DFT results

hydroxylated wurtzite ZnO(0001) (5.6 bridging OH/nm²), surface Zn atom (bonded to 3 O, and to C and Zn of the adsorbate; 1.2 Å below the adsorbate-free surface's top heavy atom) beside intact adsorbed ZnEt2, surface coverage 0.92 nm⁻² by r²SCAN ΔSCF on r²SCAN+rVV10 geometries (remark: its lab check passed, but had no case like this; the slab has an unscreened polarization field; the slab's own field lowers the top's lines by roughly 0.2 eV against the substrate's; its calibration, in a metal, may not carry over; at best metastable, as a reacted form is lower; a bond of the surface opens) => core-level Zn 2p3/2 binding energy (from the vacuum level of the adsorbate-free surface, calibrated to one measured line) 1024.75 eV